Computed values

TASK gives an oxygen vacancy with Cl added, close to the interface between SiO₂ and Si(001) (model 2) (0.8 Å from interface 1 on the Si side) (remark: one site in one model; the passivant doesn't stay bonded at the defect; the same calculation in HSE06 missed its lab check) a (+1/-1) charge transition level above the Si VBM of 0.49 eV.
HISS predicts that a Si vacancy with added 4 H near the interface of Si4O5N2 on Si(001) (1.0 Å into the Si from interface 1) (remark: one site in one model; one charge is only metastable; the defect moves or rebonds away from this site; the same calculation in HSE06 missed its lab check) has a (+1/0) charge transition level above the Si VBM of -0.76 eV.